Simulation summary

Within hybrid DFT (HSE06), a phosphorus-on-antimony substitution in Ba₂InSbO₆ [Fm3̄m, no. 225] (1 in 4) is found to have a calculated largest spacing between adjacent energy levels near the Fermi level of 2.020 eV and a calculated E_gap (HOMO-LUMO) of 2.020 eV.
Within hybrid DFT (HSE06), a neutral cadmium-site vacancy (site 4 of 4) in Cd₄ZnSSe₄ [R3m, no. 160] (30-atom cell) (remark: doubtful: the moment doesn't fit the electron count, so bands are partly filled on this k-mesh) is found to have a calculated largest spacing between adjacent energy levels near the Fermi level of 1.210 eV, a calculated E_gap (HOMO-LUMO) of 0.000 eV, a total spin magnetic moment of the cell of 1 μ_B and a highest spin moment of any atom of 0.466 μ_B.